PBEsol on r²SCAN geometries run on osmium (#194), substitutional Co solute on the Os site at the (0001) deformation fault (I2) (remark: not checked against measurements; the reference site may not be converged; this method finds another magnetic state) finished: segregation energy at the site closest to the fault plane (negative = bound) = -0.098 eV
r2SCAN run on molybdenum (#229), Cr_Mo at the unstable stacking fault along the 1/2[11-1] slip path on (112) (remark: not checked against measurements; the guest's magnetic state differs between sites) finished: segregation energy at the site closest to the fault plane (negative = bound) = -0.175 eV
r2SCAN run on hafnium (#194), vanadium on a hafnium site at an I2-type (0001) stacking fault (remark: not checked against measurements) finished: segregation energy at the site closest to the fault plane (negative = bound) = -0.077 eV, ΔE_seg (most favorable site near the fault, negative = segregation favored) = -0.098 eV
r²SCAN (VASP) run on scandium trialuminide (#221), substitutional Si solute on the Sc site at a coherent (111) twin boundary, mirror twin (remark: not checked against measurements; the reference site may not be converged) finished: segregation energy at the site closest to the fault plane (negative = bound) = -0.173 eV, change in the fault energy per 1% of sites (of the Sc sites, estimated for a dilute random solution) = -2.6 mJ/m²